[r²SCAN] Ag (Fm3̄m), W_Ag defect: W Bader charge = 0.60 e, local magnetic moment on W = 2.30 μB, minimum W-Ag distance = 2.89 angstrom
[r2SCAN on r2SCAN+rVV10 geometries] uncovered (110) face of tungsten, surface W atom (bonded to 10 W, and to 2 C of the adsorbate; 0.1 Å above the adsorbate-free surface's top heavy atom; one of 2 alike) beside intact adsorbed benzotriazole, coverage = 0.88/nm2: W Bader charge (ground state) = 0.31 e, QTAIM charge of W in the presence of the core hole, including the hole's charge = -0.28 e
[r²SCAN] HfC (Fm3̄m), W_Hf defect: W Bader charge = 1.82 e, local magnetic moment on W = 0 μB, defect relaxation volume = -5.9 Å³, minimum W-C distance = 2.24 angstrom
[r2SCAN on r2SCAN+rVV10 geometries] hydroxylated β-Ga₂O₃(010) surface with 5.8 terminal and 5.8 bridging OH groups per nm², W atom (in F5W; bonded to 5 F, and to O of the surface) of the adsorbed product of the step O-H* + WF6 → O-WF5* + HF, coverage = 0.73/nm2 (remark: the product may have lower forms): W Bader charge (ground state) = 3.33 e
[r2SCAN on r2SCAN+rVV10 geometries] β-Si₃N₄ (0001) surface without adsorbates, W atom (bonded to 6 C) of intact adsorbed W(CO)6, coverage = 0.67/nm2 (remark: the surface is metastable, as it has a lower form): W Bader charge (ground state) = 1.61 e, QTAIM charge of W in the presence of the core hole, including the hole's charge = 1.29 e, adsorbate's uptake of Bader electrons in response to core ionisation (overstates the charge transfer) = 0.37
[r²SCAN] an extra W atom in organosilicate glass (SiCOH) with one methyl group to each Si, charge +1, mean over cells' lowest sites (remark: the glass is a bond-switching model): q_Bader(W) = 1.75 e, net spin magnetization = 1 μB
[r²SCAN] Mo₃Al (Pm3̄n), W_Al defect: W Bader charge = -0.22 e, local magnetic moment on W = 0 μB, defect relaxation volume = 4.1 Å³, minimum W-Mo distance = 2.78 angstrom